First-principles data

compound & symmetry & system & method & remark & result \\
\hline
Ta$_{5}$N$_{6}$ & P6$_{3}$/mcm & silver interstitial & optB86b-vdW on r²SCAN geometries & not checked against measurements & solution energy (against bulk Ag) 4.45 eV \\
beryllium telluride & F-43m & under (111)[1-10] shear, all other stress components relaxed & r²SCAN & - & volume change (at 21% shear strain) -0.2 %; volume change (at 24.5% shear strain) -0.4 %; volume change (at 28% shear strain) -0.7 %; volume change (at 31.5% shear strain) -1.0 %; volume change (at 35% shear strain) -1.2 %; volume change (at 37.2% shear strain) -1.3 % \\
α-quartz silicon(IV) oxide & - & defect pair of silicon-site gallium and silicon-site aluminum, charge -1, spin 1/2, about C1 symmetry, nucleus: Al with 4 O at 1.70 to 1.82 Å, part of the defect, 1.82 Å from the atom with the most spin & HSE06 & - & quadrupole coupling eQVzz/h of ²⁷Al 11.9 MHz; field-gradient asymmetry η 0.29; net spin on the atom (in its Voronoi cell) -0.006 electrons; net s spin on the atom (in its PAW sphere) -0.003 electrons; net p spin on the atom (in its PAW sphere) -0.006 electrons; net d spin on the atom (in its PAW sphere) -0.001 electrons \\
amorphous-phase In$_{2}$O$_{3}$ & - & In atom (with a share of the trapped electrons; neighbours O at 2.13, 2.23, 2.27 and 2.31 Å; nearest metal In at 2.85 Å; 1.89 Å from the defect) at an O vacancy holding one H (charge -1; as H on metal; the missing O was bonded to 3 In; nearest metals In at 1.7 Å, In at 1.9 Å, In at 2.2 Å, In at 3.3 Å and In at 3.7 Å) & r²SCAN & not checked against measurements; a learned potential made the glass; the structure isn't a minimum in HSE06; it may ionize in a larger cell; metals trap two of the electrons, and in HSE06 such forms are almost never as stable as charge +1; without the cell's charged background, about 0.2 eV higher per unit of positive charge; with the core hole its sign may differ & initial-state In 1s binding-energy shift (relative to its element's mean in the defect-free film) 0.39 eV; initial-state In 1s binding-energy shift (relative to the same atom without the defect) 0.21 eV \\
amorphous In-Ga mixed oxide with a molar In-to-Ga ratio of 1:5 & - & O atom (bonded to 1 In and 2 Ga; 3.05 Å from the defect) at interstitial H (charge -1; as H on metal; nearest metals Ga at 1.5 Å, Ga at 3.0 Å, Ga at 3.0 Å, Ga at 3.2 Å and Ga at 3.3 Å) & HSE06 on r²SCAN geometries & such values missed their lab check; a learned potential made the glass; usually not the lowest form at this charge & quadrupole coupling C_Q of ¹⁷O 5.97 MHz \\
ordered In$_{0.25}$Al$_{0.75}$P & P-43m & aluminum-site gold, chemically ordered alloy & HSE06 & - & zero phonon line (hole capture at charge -2) 1.42 eV; relaxation energy (hole capture at charge -2) 0.19 eV; mean phonon energy (hole capture at charge -2) 33 meV; lower bound on the Huang Rhys factor (hole capture at charge -2) 5.7; classical barrier to nonradiative capture (hole capture at charge -2) 2.04 eV; emission peak if radiative (hole capture at charge -2) 1.24 eV \\
α-aluminum(III) oxide & - & defect pair of oxygen-site fluorine and oxygen-site carbon, charge +1, spin 1, about C1 symmetry, nucleus: Al with 4 O at 1.80 to 1.91 Å, 1 F at 1.97 Å and 1 C at 2.09 Å, 2.09 Å from the atom with the most spin & DD-PBE0 on HSE06 geometries & the ground state is unsure & quadrupole coupling eQVzz/h of ²⁷Al 9.98 MHz; net spin on the atom (in its Voronoi cell) 0.076 electrons \\
intermediate in the aqueous cleavage of the Si-O bond of SiF2-O in the ring SiF2O(SiH2O) (a cluster model of strained SiO2) by HF with H3O⁺ & - & 3 further explicit waters, etchant at 1 mol/L, its parts already together, associative path; at this point: adduct & ωB97M-V/SMD//B3LYP-D4 & - & Si-O Wiberg bond order (bond to the leaving group) 0.40; intrinsic atomic orbital charge on the central Si 2.02 e; intrinsic atomic orbital charge on the leaving O -0.97 e \\
the aqueous oxidation of the Si-Si bond of Si(OH)3-SiH(SiH3)2 (a cluster model of silicon) by HO2⁻ & - & 3 further explicit waters, etchant at 1 mol/L, multistep oxidation & ωB97M-V/SMD//B3LYP-D4 & this method missed its lab check & Gibbs energy barrier at 25 °C (largest rise from the reactants or any minimum reached first) 35.3 kJ/mol; log10 of the Eyring rate per bond in s⁻¹ (25 °C, 1 mol/L of etchant) 6.6; log10 of the second-order Eyring rate constant per bond in L mol⁻¹ s⁻¹ (25 °C, dilute limit) 9.9 \\
Cu replacing Ru at the coincidence heterointerface of RuAl(110) and the Ta-terminated (0001) face of WC-prototype TaN & - & one solute atom per 1.51 nm², with TaN strained 1.6% and -0.5% to fit a 6:10 surface-cell match at 24.7° rotation & PBEsol & the same calculation in r2SCAN missed its lab check; an idealized interface, with no sites tried inside the TaN; the conductor would break within itself first & Rice-Wang change in the work of separation per solute atom (negative if embrittling) (solute on the RuAl fracture surface) -0.67 eV \\
aqueous-phase scission of the Si-O linkage by HF in the Si(CH$_{3}$)(OH)$_{2}$-OSiH$_{3}$ cluster representing a low-κ SiCOH dielectric & - & associative attack at 1 molar etchant, with 4 more water molecules included explicitly & LC-ωPBE-D3(BJ)/SMD//B3LYP-D4 & this method missed its lab check; in ωB97M-V/SMD it lies below a neighboring minimum, so is no barrier from that side & Gibbs energy of the second transition state relative to the separated reactants (H transfer, 25 °C) 55.2 kJ/mol; Gibbs energy of the third transition state relative to the separated reactants (Si-O breaks, 25 °C) 55.1 kJ/mol \\
transformation of Cl$_{2}$ plus SiH(SiH$_{3}$)$_{3}$ into HCl plus SiCl(SiH$_{3}$)$_{3}$ under aqueous conditions & - & 1 molar in pure water, molecules treated as undissociated, explicit solvent omitted & PBE0-D3(BJ)/SMD//B3LYP-D4 & checked against only a few measurements & Gibbs energy of reaction at 25 °C -265.6 kJ/mol \\